Computed values

Crystal & System & Theory & Remark & Minimum Ru–O bond distance to the substrate [Å] & Ru-O bond length to surface (max) [Å] & Δz above the uppermost heavy atom of the adsorbate-free surface [Å] \\
\hline
am-SiO$_{2}$ with a surface OH concentration of 4.1 per nm² & Ru atom (bonded to 3 O of the surface) of the adsorbed product of the step O-H* + O-Ru(EtCp)* → (O)2Ru* + EtCpH (earlier: Ru(EtCp)(dmpd) binds at O-H and loses dmpd as Hdmpd; dmpd = 2,4-dimethylpentadienyl), coverage = 0.69/nm2 & r2SCAN+rVV10 & one small patch, and a learned potential made the glass; the surface is metastable, as it has a lower form; the product may have lower forms & 1.93 & 2.43 & -0.6 \\